Computed values

[rev-vdW-DF2] dissociation of adsorbed CH2CH into adsorbed C2H2 and H on the N/Ti-terminated TiN(100) surface (remark: this method missed its lab check): barrier height from the adsorbed reactant to the transition state = 1.61 eV